Calculated properties

formula	system	theory	remark	result
clean InN(000-1) with a 2×2 In-adatom reconstruction	reaction SiH4(g) → SiH3* + H* (dissociative adsorption; SiH3 goes to the N rest atom and H to the In adatom) at an adatom and the nearest rest atom (bare In and bare N), lateral cell area of 1.30 nm²	r2SCAN+rVV10	not checked against measurements	energy of adsorption before reaction, with negative values for bound states -0.77 eV; ΔE_rxn from the separated reactants to the product -3.27 eV
F-terminated Ge(100)-(2×1) (one F per dimer atom)	etch step F2(g) → F (on a further Ge and a further Ge) + F (on the site's own Ge), with the surface's Ge-Ge parted (the first reaction of F2 near the Ge-Ge back bond of (*Ge)GeF3; once the site has reacted with 2 F2), 1.28 nm² slab model	r2SCAN+rVV10	not checked against measurements	energy change on adsorption of the intact reactant (negative if bound) -0.28 eV; reaction energy ΔE_r (product relative to isolated reactants) -5.05 eV